How well do first-principles methods describe CaCu5-type LaCu5?

Lattice constant c. In the lab it is 4.116 Å (CaCu5 type), 4.11 Å (D2d) and 4.086 Å (CaCu5 type). Calculations give 4.048 Å with DFT-PBEsol, 4.14 Å with DFT-PBE and 4.075 Å with DFT-r2SCAN.

Band gap. Experiment gives 0 eV (Haucke compound, a metal, no gap). Calculations give 0.00 eV with SCAN, 0.00 eV with DFT-PBE, 0.00 eV with optB86b-vdW, 0.00 eV with DFT (LDA), 0.00 eV with r²SCAN+rVV10, 0.00 eV with rev-vdW-DF2, 0.00 eV with TPSS, 0.00 eV with rSCAN, 0.00 eV with vdW-DF-C09, 0.00 eV with revTPSS, 0.00 eV with MS2, 0.00 eV with DFT-r2SCAN, 0.00 eV with PW91 and 0.00 eV with DFT-PBEsol.